Simulation summary

* Ba2LuSbO6 (Fm-3m), gap: HSE06, wavelength: 266, thickness: 500: PBE with spin-orbit coupling, by independent particles and with the shift to HSE06's gap, at 266 nm index of refraction at λ = 266 nm with spin–orbit interaction (if hν is below the direct bandgap) 2.19, birefringence Δn at 266 nm for a photon energy below the direct gap with spin-orbit coupling included 0.000